Calculated properties

[SevenNet-l3i5+D3(BJ) (machine-learned potential)] triclinic Sc2InB2N5 (P-1): lowest optical phonon at the zone centre (negative if imaginary) = 87.28 cm⁻¹